Simulation summary

Task: estimate the PBEsol on r2SCAN+rVV10 geometries result for perovskite CaTiO3 with 4 Na for Ca and 4 Nb for Ti in 8 formula units (one quasi-random cell, stress-free, space group P1, pseudocubic axes a ≤ b ≤ c) (remark: not checked against measurements).
Answer: ⟨Z*$_{aa}$⟩ of Ti 7.04 e, avg. Ti Born effective charge (BEC, bb component) 6.70 e, avg. Ti Born effective charge (BEC, cc component) 6.59 e, ⟨Z*$_{aa}$⟩ of Nb 8.12 e, avg. Nb Born effective charge (BEC, bb component) 8.03 e and avg. Nb Born effective charge (BEC, cc component) 7.84 e

Task: estimate the r2SCAN+rVV10 with HSE06 band edges result for an interstitial cobalt atom in ordered Mg$_{0.5}$Zn$_{0.5}$Se (P$\bar{4}$m2) (chemically ordered alloy) (remark: a lower state may be missing).
Answer: maximum stable charge state 2 e and lower end of the stable charge-state range 0.00 e

Task: estimate the RPBE on r2SCAN+rVV10 geometries result for a shorted capacitor of wurtzite GaN (0001) between NiO2-ended LaNiO3(001) electrodes (8 cation planes thick, cubic perovskite LaNiO3 strained to fit the film, single domain) (remark: the same calculation in HSE06 missed its lab check; an electrode reconstructed; an interface reacted; sensitive to spin; in GaN, electron barriers came out too high and hole barriers too low).
Answer: electron Schottky barrier height with polarization pointing away from the interface 0.96 eV, electron Schottky barrier height with polarization pointing toward the interface 0.91 eV, hole injection barrier at the electrode from which the polarization points away 1.06 eV and p-type SBH (polarization into the interface) 1.11 eV

Task: estimate the rev-vdW-DF2 result for Al(dmap)Cl2 adsorbed on Al/Cu-terminated θ-CuAl2(101) (dmap: 1-dimethylamino-2-propoxide).
Answer: r(C–O) within the adsorbate 1.45 Å, r(Al–N) within the adsorbate 2.09 Å, r(C–N) within the adsorbate 1.49 Å and longest Al-Cl bond length in the adsorbate 2.67 Å